{"formula": "GaSe (0001) [P6₃/mmc] covered by face-centered cubic Al (111)", "xc": "r²SCAN+rVV10", "remark": "this method failed a lab check: work of separation", "work of interfacial separation [J m-2]": 0.310}
{"formula": "1L-GaGeTe/1L-ZrNCl", "xc": "r²SCAN+rVV10 with HSE06 band edges", "conduction-band edge of GaGeTe above that of ZrNCl [eV]": 0.829}
{"formula": "Pb (111) on top of K-ended cubic perovskite-structured KMgF₃ (001)", "xc": "r²SCAN+rVV10", "remark": "this method failed a lab check: a work of adhesion's change between two substrates", "work of separation (WoS) [J m-2]": 0.240, "min(W_sep, 2γ_metal) [J m-2]": 0.235, "contact angle (CA) [degrees]": 120}
{"formula": "tetragonal CuGaS₂ (103) covered by body-centered cubic Nb (100), fit 3", "xc": "r²SCAN+rVV10", "remark": "this method failed a lab check: work of separation", "work of interfacial separation [J m-2]": 3.70}
{"formula": "rhombohedral Ga₂O₃ (0001) with an orthorhombic GeS (100) overlayer", "xc": "r²SCAN+rVV10 with HSE06 band edges", "valence-band edge of GeS above that of Ga₂O₃ [eV]": 2.58, "conduction-band edge of GeS above that of Ga₂O₃ [eV]": -0.363}
{"formula": "orthorhombic ThS₂ (001) covered by body-centered cubic Ta (110)", "xc": "r²SCAN+rVV10", "minimum interfacial distance [angstrom]": 2.47, "interface dipole potential [eV]": 1.40}
{"formula": "tetragonal AlGaAs₂ (100) [zincblende (110)] covered by body-centered cubic Nb (110)", "xc": "r²SCAN+rVV10", "remark": "this method failed a lab check: work of separation", "work of interfacial separation [J m-2]": 2.57}
{"formula": "F-43m ZnTe(110) on I4/mmm Ca2ZnN2(001)", "xc": "r²SCAN+rVV10 with HSE06 band edges", "valence-band edge of ZnTe above that of Ca₂ZnN₂ [eV]": -0.420, "conduction-band edge of ZnTe above that of Ca₂ZnN₂ [eV]": 0.0157}
{"formula": "Cmce Ga(001) on Fm-3m Au(111)", "xc": "r²SCAN+rVV10", "work of interfacial separation [J m-2]": 1.84, "minimum interfacial distance [angstrom]": 2.50, "Φ(Ga) − Φ(Au) [eV]": -1.04}
{"formula": "Im-3m K(110) on I41/amd HfSiO4(100)", "xc": "r²SCAN+rVV10", "remark": "this method failed a lab check: work of separation", "work of interfacial separation [J m-2]": 0.587}
{"formula": "distorted antiperovskite Ca₃AsN (100) covered by cubic CoSi₂ (110)", "xc": "r²SCAN+rVV10", "remark": "this method failed a lab check: work of separation", "work of interfacial separation [J m-2]": 1.83}
{"formula": "Ag(111) on Li-ended LiAlO2(101) (γ-LiAlO2 structure)", "xc": "r²SCAN+rVV10", "remark": "this method failed a lab check: a work of adhesion's change between two substrates", "work of separation (WoS) [J m-2]": 0.540, "min(W_sep, 2γ_metal) [J m-2]": 0.537, "contact angle (CA) [degrees]": 125}
{"formula": "Fm-3m HfB12(111) on Fm-3m Cu(111)", "xc": "r²SCAN+rVV10", "work of interfacial separation [J m-2]": 4.13, "minimum interfacial distance [angstrom]": 2.13, "Φ(HfB₁₂) − Φ(Cu) [eV]": 0.490}
{"formula": "Fm-3m SrS(100) on P21/c XeF3(11-1)", "xc": "r²SCAN+rVV10", "work of interfacial separation [J m-2]": 2.19, "minimum interfacial distance [angstrom]": 2.20, "interface dipole potential [eV]": -3.11}
{"formula": "amorphous AlHoO3 on GaN", "xc": "r²SCAN with hybrid band edges", "remark": "a learned potential made the glass; this method failed a lab check: barrier for electrons; 4f levels left out", "conduction-band edge of AlHoO₃ above that of GaN [eV]": 1.85}
{"formula": "tetragonal NiSi₃P₄ (102) covered by t-HfO₂ (100)", "xc": "r²SCAN+rVV10", "work of interfacial separation [J m-2]": 1.55, "minimum interfacial distance [angstrom]": 1.67, "interface dipole potential [eV]": -3.33}
{"formula": "Fm-3m Au(110) on P4mm PbTiO3(100)", "xc": "r²SCAN+rVV10 with HSE06 band edges", "remark": "this method failed a lab check: a barrier's change between two metals on one substrate", "φBn [eV]": 1.23, "φBp [eV]": 1.63}
{"formula": "PdIn/InAs (001)", "xc": "r²SCAN with HSE06 band edges", "remark": "this method failed a lab check: a barrier's change between two contacts on one III–V crystal; this method failed a lab check: a barrier's change between two nitrides or other such compounds on Si or Ge", "φBn [eV]": -0.299, "φBp [eV]": 0.548}
{"formula": "PbFCl-type LaSF (001) with a tetragonal SnF₄ (001) overlayer", "xc": "r²SCAN+rVV10 with HSE06 band edges", "valence-band edge of SnF₄ above that of LaSF [eV]": -5.28, "conduction-band edge of SnF₄ above that of LaSF [eV]": -2.09}
{"formula": "cubic HfO₂ (110) with a cubic ZnSe (110) overlayer", "xc": "r²SCAN+rVV10 with HSE06 band edges", "valence-band edge of ZnSe above that of HfO₂ [eV]": 2.36, "conduction-band edge of ZnSe above that of HfO₂ [eV]": -0.732}
{"formula": "cubic Si (100) with an orthorhombic CsPbBr₃ (010) overlayer", "xc": "r²SCAN+rVV10 with HSE06 band edges", "valence-band edge of CsPbBr₃ above that of Si [eV]": 0.172, "conduction-band edge of CsPbBr₃ above that of Si [eV]": 0.723}
{"formula": "amorphous P0.8La0.2O2.3 on 4H-SiC", "xc": "r²SCAN with hybrid band edges", "remark": "a learned potential made the glass; this method failed a lab check: barrier for electrons", "conduction-band edge of P₀.₈La₀.₂O₂.₃ above that of 4H-SiC [eV]": 4.64}
{"formula": "Cmcm FeAl6(111) on Pm-3m Na3OCl(100), fit 2", "xc": "r²SCAN+rVV10", "minimum interfacial distance [angstrom]": 1.81, "interface dipole potential [eV]": 2.68}
{"formula": "tetragonal K₂MgH₄ (001) covered by tetragonal W₂B (001)", "xc": "r²SCAN+rVV10", "minimum interfacial distance [angstrom]": 1.78, "interface dipole potential [eV]": 4.26}
{"formula": "orthorhombic AlInN₂ (010) [wurtzite (10-10)] covered by B1 HoN (100)", "xc": "r²SCAN+rVV10", "work of interfacial separation [J m-2]": 1.64, "minimum interfacial distance [angstrom]": 2.25, "interface dipole potential [eV]": -0.843}
{"formula": "cubic PbS (100) covered by cubic AuZn (100)", "xc": "r²SCAN+rVV10", "remark": "this method failed a lab check: work of separation", "work of interfacial separation [J m-2]": 0.973}
{"formula": "cubic LaZn (110) on an α-CaF₂ (110) substrate", "xc": "r²SCAN+rVV10 with HSE06 band edges", "remark": "this method failed a lab check: a barrier's change between two metals on one substrate", "φBn [eV]": 1.47, "φBp [eV]": 8.02}
{"formula": "rhombohedral Sb₂TeSe₂ (0001) covered by full-Heusler Co₂MnGe (111)", "xc": "r²SCAN+rVV10", "minimum interfacial distance [angstrom]": 2.56}
{"formula": "Fm-3m ErAs(100) on I4/mmm ZrAl3(001)", "xc": "r²SCAN+rVV10", "work of interfacial separation [J m-2]": 2.19, "minimum interfacial distance [angstrom]": 2.71, "Φ(ErAs) − Φ(ZrAl₃) [eV]": -0.134}
{"formula": "rhombohedral Ba₃As₂O₈ (0001) with an antifluorite K₂Te (111) overlayer", "xc": "r²SCAN+rVV10 with HSE06 band edges", "valence-band edge of K₂Te above that of Ba₃As₂O₈ [eV]": 2.94, "conduction-band edge of K₂Te above that of Ba₃As₂O₈ [eV]": -0.553}
{"formula": "tetragonal Bi₂O₂Se (103) covered by face-centered cubic Au (111)", "xc": "r²SCAN+rVV10", "remark": "this method failed a lab check: work of separation", "work of interfacial separation [J m-2]": 0.961}
{"formula": "Ag(111) on GeO2(0001) (quartz structure)", "xc": "r²SCAN+rVV10 with HSE06 band edges", "φBn [eV]": 0.370}